First-principles data

the reaction CH3CHCH* → CH3CCH* + H* on N/Ti-terminated TiN(100) was studied in harmonic transition-state theory on RPBE//rev-vdW-DF2, where its log10(k_1/s⁻¹), forward step, T = 200 °C equals -4.4, its log10(k_1/s⁻¹), forward step, T = 300 °C equals -1.4, its log10(k_1/s⁻¹), forward step, T = 400 °C equals 0.6 and its log10 k_b (s⁻¹ per site, unit coverages) at 300 °C equals 11.5.